Computed values

| Formula | System | Theory | Remark | Result |
|---|---|---|---|---|
| GaSb (F-43m) with Be on 6.25% of the Ga sites (1.1×10²¹ cm⁻³) | periodic array of neutral dopants, at the undoped r2SCAN+rVV10 lattice, no spin-orbit coupling | LAK on r²SCAN geometries | not checked against measurements | energy of the L valley above the CBM (undoped) 0.132 eV; doping-induced shift of the L valley relative to the conduction band edge -0.059 eV; undoped-host conduction valley offset from the CBM at 0.81 along Γ→X 0.467 eV; change with doping in the height above the conduction band edge of the valley lying 0.81 of the way from Γ to X -0.087 eV |
| SiGe (F-43m) with Mg on 6.25% of the Ge sites (1.5×10²¹ cm⁻³) | ordered alloy, periodic array of neutral dopants, at the undoped r2SCAN lattice, no spin-orbit coupling | HSE06 on r²SCAN geometries | not checked against measurements; its carriers are neither clearly free nor bound | energy of the L valley above the CBM (undoped) 0.426 eV |
| SiGe (F-43m) with Zn on 6.25% of the Ge sites (1.5×10²¹ cm⁻³) | ordered alloy, periodic array of neutral dopants, at the undoped r2SCAN lattice, no spin-orbit coupling | LAK on r²SCAN geometries | not checked against measurements | energy of the L valley above the CBM (undoped) 0.451 eV; doping-induced shift of the L valley relative to the conduction band edge 0.037 eV |
| SiGe (F-43m) with O on 6.25% of the Ge sites (1.5×10²¹ cm⁻³) | ordered alloy, periodic array of neutral dopants, at the undoped r2SCAN lattice, site symmetry mm2, no spin-orbit coupling | LAK on r²SCAN geometries | not checked against measurements; the host is distorted throughout the cell | energy of the L valley above the CBM (undoped) 0.451 eV |
| F-43m GaAs containing 6.9×10²⁰ cm⁻³ of P_As defects (3.12% of As sites) | periodic charge-neutral doping, pristine r2SCAN lattice constants, SOC not included | TASK on r²SCAN geometries | not checked against measurements | energy of the L valley above the CBM (undoped) 0.337 eV; doping-induced shift of the L valley relative to the conduction band edge -0.007 eV |
| GaSb (F-43m) with Pb on 3.12% of the Ga sites (5.5×10²⁰ cm⁻³) | periodic array of neutral dopants, at the undoped r2SCAN+rVV10 lattice, no spin-orbit coupling | r2SCAN | not checked against measurements; its carriers are neither clearly free nor bound | energy of the L valley above the CBM (undoped) 0.194 eV; doping-induced shift of the L valley relative to the conduction band edge -0.019 eV; undoped-host conduction valley offset from the CBM at 0.81 along Γ→X 0.557 eV; change with doping in the height above the conduction band edge of the valley lying 0.81 of the way from Γ to X 0.002 eV |
| SiGe (F-43m) with Mn on 1.56% of the Ge sites (3.7×10²⁰ cm⁻³) | ordered alloy, periodic array of neutral dopants, at the undoped r2SCAN lattice, no spin-orbit coupling | r2SCAN | not checked against measurements; its carriers are neither clearly free nor bound | energy of the L valley above the CBM (undoped) 0.421 eV; doping-induced shift of the L valley relative to the conduction band edge 0.019 eV |
| F-43m GaSb containing 2.7×10²⁰ cm⁻³ of C_Ga defects (1.56% of Ga sites) | periodic dopant array, charge state q = 0, cell fixed to the undoped r2SCAN+rVV10 lattice, no SOC | LAK on r²SCAN geometries | not checked against measurements | energy of the L valley above the CBM (undoped) 0.129 eV; undoped-host conduction valley offset from the CBM at 0.81 along Γ→X 0.464 eV |
| GaP (F-43m) with Zn on 3.12% of the Ga sites (7.7×10²⁰ cm⁻³) | periodic array of neutral dopants, at the undoped r2SCAN lattice, no spin-orbit coupling | HSE06 on r²SCAN geometries | not checked against measurements | energy of the L valley above the CBM (undoped) 0.240 eV; doping-induced shift of the L valley relative to the conduction band edge -0.008 eV; undoped-host Γ-valley offset E_Γ − E_c 0.508 eV; conduction valley shift (E_Γ − E_c)_doped − (E_Γ − E_c)_undoped 0.002 eV |
| GaAs (F-43m) with Sn on 3.12% of the As sites (6.9×10²⁰ cm⁻³) | periodic array of neutral dopants, at the undoped r2SCAN lattice, no spin-orbit coupling | HSE06 on r²SCAN geometries | not checked against measurements | energy of the L valley above the CBM (undoped) 0.411 eV; doping-induced shift of the L valley relative to the conduction band edge -0.017 eV |